Computed values

MnNi$_2$PtN [P4/mmm] by r²SCAN -> formation energy per atom -0.3 eV per atom
Cs$_6$Po$_2$O [P$\bar{3}$m1] by r2SCAN+rVV10 -> formation energy per atom -1.2 eV per atom